Within OFR2, an indium substitutional on aluminum in LaZnAl (P4/nmm) (1 out of 8) is found to have a density of states within about 0.4 eV of the Fermi energy of 0.789 states/eV per atom.

SrLa2Ag (P4mm) was studied in r²SCAN+D3(BJ)-ATM+SOC, where its V/N equals 34.3 A^3/atom.

Within r²SCAN+D3(BJ)-ATM, BaCuGa3 (I4mm) is found to have a ΔHf of -0.39 eV atom⁻¹.

An indium substitutional on terbium in Ba2TbSbO6 (Fm-3m) (1 out of 4) was studied in PBEsol+SOC (remark: doubtful), where its total spin moment per cell equals 17.87 μ_B, its max. atomic spin moment ms equals 5.731 μ_B and its maximum magnitude of the site-projected orbital moment equals 1.166 μ_B.

Within hybrid DFT (HSE06), a (001) slab of MgRuO4 (P2/c) (5.0 Å thick) is found to have a calculated minimum direct band gap of 1.507 eV.

A (110) slab of Ag9Cu (P4/mmm) (8.1 Å thick) was studied in DFT (PBEsol), where its electron work function equals 4.43 eV.

Within DFT (PBEsol), neutral carbon in an interstitial position in Ti4Nb3N7 (C2/m) (supercell size: 42 atoms, reference: pure elements) is found to have a formation enthalpy of 5.09 eV.

A (010) slab of TaNiP (Pnma) (7.1 Å thick) was studied in DFT (PBEsol), where its density of states within about 0.2 eV of the Fermi energy equals 0.623 states/eV per atom.